MgMoN2 (P63/mmc, no. 194) | r2SCAN | incompressibility 264 GPa
In2PrSn (P4/mmm, no. 123) | r2SCAN | incompressibility 58 GPa
O3Pb2Rb2 (I213, no. 199) | r2SCAN | incompressibility 22 GPa
BaO4Tm2 (Cmcm, no. 63) | r2SCAN | incompressibility 133 GPa
inverse Heusler AlCoFe2 | r2SCAN | incompressibility 167 GPa
Ge2IrLa3 (Pnma, no. 62) | r2SCAN | incompressibility 62 GPa
AsBiGeZn (R3m, no. 160) | r2SCAN+rVV10 | incompressibility 51 GPa
Pd2S (Cmcm, no. 63) | r2SCAN | incompressibility 39 GPa
Al3SiY2 (Pmm2, no. 25) | r2SCAN | incompressibility 75 GPa
osbornite (NTi) | r2SCAN | incompressibility 297 GPa [measured: bulk modulus 318 GPa (rock-salt)]
Co25Ru4 (I-43m, no. 217) | r2SCAN | incompressibility 227 GPa
MgPt2Ti (P4/mmm, no. 123) | r2SCAN | incompressibility 162 GPa
In3LaS6 (P21/m, no. 11) | r2SCAN+rVV10 | incompressibility 73 GPa
GaO2V (C2/m, no. 12) | r2SCAN+U | incompressibility 136 GPa
ordered InAs0.75P0.25 (Pmm2, no. 25) | r2SCAN | incompressibility 60 GPa
Ba2GaPt (Amm2, no. 38) | r2SCAN+rVV10 | incompressibility 35 GPa